DFT results

formula; symmetry; system; theory; remark; result
luzonite Ga0.75Al0.25As; -; substitutional tin impurity at the arsenic site, ordered alloy; HSE06 hybrid DFT; "unreliable, as a larger cell changes the relaxation energy greatly; not checked against measurements"; "relaxation energy (electron capture at charge 0) 0.29 eV; mean phonon energy (electron capture at charge 0) 32 meV"
wurtzite GaN; P63mc; oxygen–hydrogen defect pair (O_N–H_i), spin-polarized, total moment 1 μB at charge state +1 and 0 μB at charge state 0, not the lowest-energy structure but a metastable one at charge state 0; HISS; "one charge is never the lowest (negative U); the pair isn't bound at some charges; such values missed their lab check"; "relaxation energy (charge +1, from the geometry of charge 0) 1.09 eV; Huang Rhys factor (charge +1, from the geometry of charge 0) 25; effective phonon energy (charge +1, along the +1/0 configuration coordinate) 40 meV; relaxation energy (charge 0, from the geometry of charge +1) 0.84 eV; Huang Rhys factor (charge 0, from the geometry of charge +1) 22; effective phonon energy (charge 0, along the +1/0 configuration coordinate) 34 meV"
monoclinic HfO2; P21/c; Sn on Hf's site next to Ta on Hf's site, net spin 1 μB at charge -2 and 2 μB at charge -3; r2SCAN meta-GGA; "the pair isn't bound at some charges; one charge would lose its carrier to a band; such values missed their lab check"; "relaxation energy (charge -2, from the geometry of charge -3) 0.72 eV; Huang Rhys factor (charge -2, from the geometry of charge -3) 16; effective phonon energy (charge -2, along the -2/-3 configuration coordinate) 36 meV; effective phonon energy (charge -3, along the -2/-3 configuration coordinate) 33 meV"
β-N4Si3; -; hydrogen–hydrogen defect pair (H_i–H_i), total spin moment of 0 μB in the +2 charge state and 1 μB in the +1 charge state; HSE06 hybrid DFT; "one charge is never the lowest (negative U); the pair isn't bound at some charges; from an extrapolated curve; such values missed their lab check"; relaxation energy (charge +1, from the geometry of charge +2) 2.13 eV
w-AlN; -; substitutional antimony impurity at the nitrogen site, spin-polarized, total moment 1 μB at charge state +5 and 0 μB at charge state +4, not the lowest-energy structure but a metastable one at charge state +4; HISS; "one charge is never the lowest (negative U); the spin is unsure; an unsure charge correction; such values missed their lab check"; "relaxation energy (charge +5, from the geometry of charge +4) 1.32 eV; relaxation energy (charge +4, from the geometry of charge +5) 1.35 eV"
Si2N2O; Cmc21; P on Si's site, net spin 0 μB at charge +1 and 1 μB at charge 0; DD-r2SCAN; "one charge is never the lowest (negative U); from an extrapolated curve; such values missed their lab check"; "relaxation energy (charge 0, from the geometry of charge +1) 2.55 eV; Huang Rhys factor (charge 0, from the geometry of charge +1) 47"
monoclinic O2Zr; P21/c; substitutional zinc impurity at the zirconium site, total spin moment of 2 μB in the +2 charge state and 1 μB in the +1 charge state; DD-r2SCAN; "the same atoms are lower as another defect; one charge is never the lowest (negative U); from an extrapolated curve; such values missed their lab check"; "relaxation energy (charge +2, from the geometry of charge +1) 1.34 eV; Huang Rhys factor (charge +2, from the geometry of charge +1) 42"
zinc-blende GaP; F-43m; interstitial H, net spin 1 μB at charge 0 and 0 μB at charge -1, in a metastable form at charge -1; r2SCAN meta-GGA; "one charge is never the lowest (negative U); such values missed their lab check"; "relaxation energy (charge 0, from the geometry of charge -1) 0.24 eV; Huang Rhys factor (charge 0, from the geometry of charge -1) 13; effective phonon energy (charge 0, along the 0/-1 configuration coordinate) 18 meV; relaxation energy (charge -1, from the geometry of charge 0) 0.23 eV; Huang Rhys factor (charge -1, from the geometry of charge 0) 12; effective phonon energy (charge -1, along the 0/-1 configuration coordinate) 18 meV"
4H-CSi; -; substitutional gallium impurity at the silicon site, at the h site of Si, total magnetic moment 1 μ_B for q = 0 and 0 μ_B for q = -1; HISS; "from an extrapolated curve; such values missed their lab check"; "relaxation energy (charge 0, from the geometry of charge -1) 0.36 eV; Huang Rhys factor (charge 0, from the geometry of charge -1) 7.2"
ordered Hf0.5Zr0.5O2; Pc; scandium–vacancy defect pair (Sc_Hf–V_O), O site, 2 Hf + 2 Zr neighbours at a mean 2.19 Å, net moment 1 μB at charge -2 and 0 μB at charge -3, metastable form at charge -3; r2SCAN meta-GGA; "the pair isn't bound at some charges; one charge would lose its carrier to a band; from an extrapolated curve; such values missed their lab check"; "relaxation energy (charge -3, from the geometry of charge -2) 0.51 eV; Huang Rhys factor (charge -3, from the geometry of charge -2) 12"
C; Fd-3m; silicon–hydrogen defect pair (Si_C–H_i), spin-polarized, total moment 1 μB at charge state 0 and 0 μB at charge state -1, not the lowest-energy structure but a metastable one at charge state -1; r2SCAN meta-GGA; "the pair isn't bound at some charges; such values missed their lab check"; "relaxation energy (charge 0, from the geometry of charge -1) 0.14 eV; Huang Rhys factor (charge 0, from the geometry of charge -1) 1.3; effective phonon energy (charge 0, along the 0/-1 configuration coordinate) 101 meV; relaxation energy (charge -1, from the geometry of charge 0) 0.14 eV; Huang Rhys factor (charge -1, from the geometry of charge 0) 1.4; effective phonon energy (charge -1, along the 0/-1 configuration coordinate) 102 meV"
rutile O2Sn; P42/mnm; substitutional chromium impurity at the tin site, total spin moment of 2 μB in the 0 charge state and 3 μB in the -1 charge state; r2SCAN meta-GGA; such values missed their lab check; "relaxation energy (charge 0, from the geometry of charge -1) 0.72 eV; Huang Rhys factor (charge 0, from the geometry of charge -1) 11; effective phonon energy (charge 0, along the 0/-1 configuration coordinate) 62 meV; relaxation energy (charge -1, from the geometry of charge 0) 0.75 eV; Huang Rhys factor (charge -1, from the geometry of charge 0) 11; effective phonon energy (charge -1, along the 0/-1 configuration coordinate) 63 meV"
cubic O3Y2; Ia-3; interstitial oxygen, total spin moment of 1 μB in the +1 charge state and 0 μB in the 0 charge state; DD-r2SCAN; "from an extrapolated curve; such values missed their lab check"; "relaxation energy (charge +1, from the geometry of charge 0) 1.53 eV; Huang Rhys factor (charge +1, from the geometry of charge 0) 51"
α-Al2O3; R-3c; substitutional tantalum impurity at the aluminum site, total spin moment of 2 μB in the 0 charge state and 3 μB in the -1 charge state; DD-r2SCAN; such values missed their lab check; "relaxation energy (charge 0, from the geometry of charge -1) 1.15 eV; Huang Rhys factor (charge 0, from the geometry of charge -1) 13; effective phonon energy (charge 0, along the 0/-1 configuration coordinate) 78 meV; relaxation energy (charge -1, from the geometry of charge 0) 1.11 eV; Huang Rhys factor (charge -1, from the geometry of charge 0) 13; effective phonon energy (charge -1, along the 0/-1 configuration coordinate) 75 meV"
cubic O3Sc2; Ia-3; substitutional nitrogen impurity at the oxygen site, total spin moment of 1 μB in the +2 charge state and 0 μB in the +1 charge state; DD-r2SCAN; such values missed their lab check; "relaxation energy (charge +2, from the geometry of charge +1) 1.40 eV; Huang Rhys factor (charge +2, from the geometry of charge +1) 22; effective phonon energy (charge +2, along the +2/+1 configuration coordinate) 60 meV; relaxation energy (charge +1, from the geometry of charge +2) 1.35 eV; Huang Rhys factor (charge +1, from the geometry of charge +2) 23; effective phonon energy (charge +1, along the +2/+1 configuration coordinate) 54 meV"
beta-Ga2O3; C2/m; substitutional osmium impurity at the gallium site, 6-coordinate Ga site, mean Ga–O bond length 2.00 Å, spin-only moments 2 μB (charge +1) and 1 μB (charge 0); HSE06 hybrid DFT; such values missed their lab check; "relaxation energy (charge +1, from the geometry of charge 0) 0.81 eV; Huang Rhys factor (charge +1, from the geometry of charge 0) 14; effective phonon energy (charge +1, along the +1/0 configuration coordinate) 53 meV; relaxation energy (charge 0, from the geometry of charge +1) 0.80 eV; Huang Rhys factor (charge 0, from the geometry of charge +1) 13; effective phonon energy (charge 0, along the +1/0 configuration coordinate) 51 meV"
Cu2O; Pn-3m; N on O's site, net spin 1 μB at charge 0 and 0 μB at charge -1; DD-r2SCAN; such values missed their lab check; "relaxation energy (charge 0, from the geometry of charge -1) 0.07 eV; Huang Rhys factor (charge 0, from the geometry of charge -1) 5.6; effective phonon energy (charge 0, along the 0/-1 configuration coordinate) 8 meV; relaxation energy (charge -1, from the geometry of charge 0) 0.08 eV; Huang Rhys factor (charge -1, from the geometry of charge 0) 5.8; effective phonon energy (charge -1, along the 0/-1 configuration coordinate) 8 meV"
rutile O2Ti; -; substitutional molybdenum impurity at the titanium site, total spin moment of 0 μB in the +2 charge state and 1 μB in the +1 charge state; r2SCAN meta-GGA; "depends on the cell's size; from an extrapolated curve; such values missed their lab check"; "relaxation energy (charge +1, from the geometry of charge +2) 0.81 eV; Huang Rhys factor (charge +1, from the geometry of charge +2) 23"
bixbyite In2O3; Ia-3; substitutional carbon impurity at the oxygen site, spin-polarized, total moment 1 μB at charge state +5 and 0 μB at charge state +4, not the lowest-energy structure but a metastable one at charge state +4; HISS; "it has rearranged away from the named sites; one charge is never the lowest (negative U); the same atoms are lower as another defect; an unsure charge correction; such values missed their lab check"; "relaxation energy (charge +5, from the geometry of charge +4) 1.01 eV; Huang Rhys factor (charge +5, from the geometry of charge +4) 54; effective phonon energy (charge +5, along the +5/+4 configuration coordinate) 15 meV; effective phonon energy (charge +4, along the +5/+4 configuration coordinate) 17 meV"
diamond-cubic Ge; Fd-3m; Al on Ge's site next to Al on Ge's site, net spin 1 μB at charge -1 and 0 μB at charge -2; HISS; "the pair isn't bound at some charges; such values missed their lab check"; "relaxation energy (charge -1, from the geometry of charge -2) 0.18 eV; Huang Rhys factor (charge -1, from the geometry of charge -2) 9.3; effective phonon energy (charge -1, along the -1/-2 configuration coordinate) 20 meV; relaxation energy (charge -2, from the geometry of charge -1) 0.22 eV; Huang Rhys factor (charge -2, from the geometry of charge -1) 9.3; effective phonon energy (charge -2, along the -1/-2 configuration coordinate) 24 meV"
zinc-blende AsGa; -; gallium–vacancy defect pair (Ga_As–V_As), spin-polarized, total moment 1 μB at charge state 0 and 0 μB at charge state -1, not the lowest-energy structure but a metastable one at charge state -1; HISS; such values missed their lab check; "relaxation energy (charge 0, from the geometry of charge -1) 0.26 eV; Huang Rhys factor (charge 0, from the geometry of charge -1) 20; effective phonon energy (charge 0, along the 0/-1 configuration coordinate) 12 meV; relaxation energy (charge -1, from the geometry of charge 0) 0.28 eV; Huang Rhys factor (charge -1, from the geometry of charge 0) 21; effective phonon energy (charge -1, along the 0/-1 configuration coordinate) 13 meV"
diamond cubic Si; Fd-3m; Ir on Si's site, net spin 0 μB at charge +1 and 1 μB at charge 0; HISS; such values missed their lab check; "relaxation energy (charge +1, from the geometry of charge 0) 0.16 eV; Huang Rhys factor (charge +1, from the geometry of charge 0) 9.6; effective phonon energy (charge +1, along the +1/0 configuration coordinate) 17 meV; relaxation energy (charge 0, from the geometry of charge +1) 0.17 eV; Huang Rhys factor (charge 0, from the geometry of charge +1) 9.7; effective phonon energy (charge 0, along the +1/0 configuration coordinate) 17 meV"
α-quartz O2Si; P3221; interstitial boron atom, spin-polarized, total moment 0 μB at charge state +1 and 1 μB at charge state 0, not the lowest-energy structure but a metastable one at charge state +1; HISS; "one charge is never the lowest (negative U); such values missed their lab check"; "relaxation energy (charge +1, from the geometry of charge 0) 1.59 eV; Huang Rhys factor (charge +1, from the geometry of charge 0) 50; effective phonon energy (charge +1, along the +1/0 configuration coordinate) 26 meV; relaxation energy (charge 0, from the geometry of charge +1) 1.75 eV; Huang Rhys factor (charge 0, from the geometry of charge +1) 50; effective phonon energy (charge 0, along the +1/0 configuration coordinate) 30 meV"
rock-salt MgO; -; substitutional palladium impurity at the magnesium site, total spin moment of 1 μB in the -1 charge state and 0 μB in the -2 charge state; r2SCAN meta-GGA; such values missed their lab check; "relaxation energy (charge -1, from the geometry of charge -2) 1.48 eV; Huang Rhys factor (charge -1, from the geometry of charge -2) 43; effective phonon energy (charge -1, along the -1/-2 configuration coordinate) 28 meV; relaxation energy (charge -2, from the geometry of charge -1) 1.30 eV; Huang Rhys factor (charge -2, from the geometry of charge -1) 38; effective phonon energy (charge -2, along the -1/-2 configuration coordinate) 27 meV"